Computed values

vdW-DF-cx predicts that ordered Sr<sub>0.75</sub>Ca<sub>0.25</sub>ZnO<sub>2</sub> in Pm, no. 6 (remark: doubtful: it includes the strain energy of another functional's geometry) has an alloy formation enthalpy from the Pnma parent compounds SrZnO<sub>2</sub> and CaZnO<sub>2</sub> of 12.56 meV/atom.